{"compound": "HfSn3O8", "space_group": "P-4m2", "method": "AM05", "volume [Å³/atom]": 11}